Simulation summary

According to optB88-vdW//r2SCAN+rVV10, the reaction RuCpEt(CO)2 → Ru(C5H5)Et(CO)* + CO (RuCpEt(CO)2 = dicarbonyl(cyclopentadienyl)(ethyl)ruthenium) at a full inhibitor layer of bis(dimethylamino)dimethylsilane (bound by SiMe2(NMe2)2 + H* → SiC4H12N* + C2H7N; 2.1 per nm²) on amorphous SiO2 with 4.1 OH per nm² (1.45 nm² cell) (remark: not checked against measurements; from a constrained structure, not a true saddle; one patch of a glass that a learned potential made; the slab has a lower form) has a transition-state energy referenced to the reactants at infinite separation of 1.79 eV, an activation energy from the adsorbed state of 2.80 eV and a change in transition-state energy on inhibition, inhibited minus uninhibited, most favourable site on each surface of 0.76 eV. At the optB88-vdW//r2SCAN+rVV10 level, RuO4 adsorbed on a full inhibitor layer of thiophene (bound by thiophene → C4H3S* + ½ H2; 4.7 per nm²) on clean copper (111) surface (A = 1.48 nm² per cell) (remark: not checked against measurements; it binds more strongly between the inhibitors; the adsorbed precursor is ionized, so this holds only at about one per cell) shows a molecular E_ads, negative for exothermic adsorption of -0.95 eV. At the r2SCAN+rVV10 level, tetrakis(dimethylamido)hafnium adsorbed on a full inhibitor layer of 1,2-ethanedithiol (bound by ethanedithiol + OH* → C2H5S2* + H2O; 3.3 per nm²) on non-crystalline HfO2 with 6.7 surface OH groups per square nanometer (A = 1.19 nm² per cell) (remark: one patch of a glass that a learned potential made) shows a smallest separation between an Hf atom of the molecule and an S atom of an inhibitor of 3.18 angstrom, a h(Hf) of the precursor above the uppermost heavy atom of the unperturbed layer of 1.5 angstrom and a net molecular charge in the adsorbed state (Bader partitioning) of 0.00 e. According to r2SCAN+rVV10, the reaction Mo(PhEt)* + H2 → Mo(H2)* + PhEt (with the co-reactant's H-H bond parted) on hydroxylated monoclinic ZrO2(-111), with 4.5 bridging OH per nm², carrying the product of Mo(PhEt)2 → Mo(PhEt)* + PhEt (A = 1.33 nm² per cell) (remark: not checked against measurements; the precursor's own reaction is doubtful) has an overall reaction energy, separated reactants to separated products of 1.70 eV and an energy of the separated products relative to the separated reactants, with surface annealing of 1.54 eV. According to optB88-vdW//r2SCAN+rVV10, a full inhibitor layer of aniline (bound by aniline → C6H6N* + ½ H2) on clean ruthenium (10-10) surface (0.92 nm² periodic slab, molecular surface concentration 3.3 nm⁻²) (remark: r2SCAN+rVV10 missed its lab check on layers' densities and losses; its electronic state is in doubt; this form may be reached only by further steps) has an average ΔE of reaction per molecule of -1.88 eV. According to r2SCAN+rVV10, the reaction [C6H12BO2]* + MoCl5 → Cl* + [C6H12BO2]MoCl4* at a full inhibitor layer of pinacolborane (bound by HBpin → BC6H12O2* + ½ H2; 2.7 per nm²) on clean tungsten (110) surface (A = 1.48 nm² per cell) (remark: not checked against measurements; the top may be a constrained point on the way into the layer; the top may be too high) has a transition-state energy referenced to the reactants at infinite separation of -0.10 eV. According to transition-state theory on r2SCAN+rVV10, the reaction Mo(cht)(CO)3 → MoC10H8O3* (in which its C bonds to the surface's N; Mo(cht)(CO)3 = tricarbonyl(cycloheptatriene)molybdenum) on distorted bare cubic TaN(100) surface (in-plane cell area 1.54 nm², pressure of the gas 10 Pa) (remark: this method missed its lab check on sticking probabilities; a structure isn't fully relaxed; its electronic state is in doubt; the adsorbed molecule has a nearly broken bond; the ideal slab's distortion is peculiar to this cell; with estimated vibrations) has a base-10 logarithm of the Arrhenius A factor for reaction from the adsorbed precursor state in s⁻¹ at 250 °C of 13.4 and a common logarithm of the forward reaction rate coefficient (per second, from the adsorbed state) at 250 °C of -2.4. At the transition-state theory on ωB97M-V//r2SCAN+rVV10 level, H2O adsorbed on a full inhibitor layer of butyltrihydroxysilane (bound by Si(nBu)(OH)3 + NH2* → SiC4H11O3* + NH3; 3.4 per nm²) on a-Si3N4 slab terminated by NH2 (4.3 nm⁻²) and NH (4.3 nm⁻²) (in-plane cell area 1.16 nm², pressure of the gas 10 Pa) (remark: r2SCAN+rVV10 missed its lab check on layers' densities and losses; one patch of a glass that a learned potential made; the slab has a lower form) shows a log10 of the equilibrium fractional coverage by the intact molecule at 250 °C, ignoring reactions of -8.2. According to RPBE//r2SCAN+rVV10, the reaction O-H* + WCl5 → O-WCl4* + HCl on H/O/TiN(111) with a full O layer on the next-layer N sites and an H:O ratio of 1:3, H sitting on O (A = 0.93 nm² per cell) (remark: not checked against measurements; other bonds change too) has a reaction energy from the separated reactants to the adsorbed products of 0.95 eV, an overall reaction energy, separated reactants to separated products of 0.60 eV and an E_des of the gaseous product of -0.35 eV. According to transition-state theory on r2SCAN+rVV10, the reaction C4H9S* → C4H8 + SH* at a full inhibitor layer of butanethiol (bound by BuSH → C4H9S* + H*; 5.1 per nm²) on bare C54-TiSi2(001) (1.57 nm² cell) (remark: this method missed its lab check on layers' densities and losses; the loss may only thin the layer; the slab has a lower form; with estimated vibrations) has a log10(net TOF / s⁻¹) at 150 °C, without competing reactions of -5.6, a log10(net TOF / s⁻¹) at 250 °C, without competing reactions of -1.9, a log10(net TOF / s⁻¹) at 350 °C, without competing reactions of 0.6 and a log10(net TOF / s⁻¹) at 450 °C, without competing reactions of 2.4. At the r2SCAN+rVV10 level, (1-ethyl-1,4-cyclohexadiene)(ethylbenzene)ruthenium adsorbed on Cl-terminated Si(100)-(2×1), one Cl per surface dimer atom (A = 1.18 nm² per cell) (remark: not checked against measurements; an electron probably moves on adsorption; crowded by its periodic images) shows a molecular E_ads, negative for exothermic adsorption of -0.74 eV. According to ωB97M-V//r2SCAN+rVV10, the reaction O-H* + HfCl4 → O-HfCl3* + HCl at a full inhibitor layer of (dimethylamino)trimethylsilane (bound by SiMe3(NMe2) + H* → SiC3H9* + C2H7N; 2.8 per nm²), less one molecule per cell, on (0001) facet of wurtzite-type ZnO bearing 5.6 bridging hydroxyl (OH) groups per square nanometer (A = 1.44 nm² per cell) (remark: not checked against measurements; from a constrained structure, not a true saddle; the polar slab has an unscreened field; the products lie above the transition state) has a transition-state energy referenced to the reactants at infinite separation of -2.75 eV and a change in transition-state energy on inhibition, inhibited minus uninhibited, most favourable site on each surface of 0.15 eV. According to optB88-vdW//r2SCAN+rVV10, the reaction Hf(OtBu)4 → Hf(OtBu)3* + OtBu* (Hf(OtBu)4 = tetrakis(tert-butoxo)hafnium) on amorphous Al2O3 bearing 7.2 fluorine atoms per square nanometer (A = 2.22 nm² per cell) (remark: not checked against measurements; one patch of a glass that a learned potential made; the slab has a lower form) has a reaction energy from the separated reactants to the adsorbed products of -4.07 eV.